crystal & space group & system & theory & remark & surface formation energy [J m-2] \\
\hline
Mn₂AlSi(110) surface & P4/mmm & t_film = 8.1 Å & r²SCAN & - & 1.02 \\
L12 AgCu3 & Pm-3m & (111) surface, 6.4 Å film & EAM (force field) & - & 1.27 \\
RbNaHg2Br6 & R-3 & (11-20) surface, 10.7 Å film & r²SCAN & doubtful: it includes the strain energy of another functional's geometry & 0.10 \\
ScPt5Zn4 & P4/mmm & (110) surface, 6.1 Å film & r²SCAN & - & 1.59 \\
ScTlGeCl₆(112̄0) surface & P312 & t_film = 13.4 Å & LDA & doubtful: it includes the strain energy of another functional's geometry & 0.32 \\
Cu3Al4 & R3m & (11-20) surface, 5.5 Å film & GGA-PBEsol & doubtful: the cells may differ in a second way, such as a distortion that only some of them made, so their differences needn't come from the stated change & 1.23 \\
V₈Sn(101) surface & I4/mmm & t_film = 11.5 Å & HSE & doubtful: it includes the strain energy of another functional's geometry & 2.29 \\
CsSrBr₃ (cesium strontium bromide) & R3c & (112̄0) surface plane, t_film = 4.2 Å & r²SCAN & doubtful: it includes the strain energy of another functional's geometry & 0.24 \\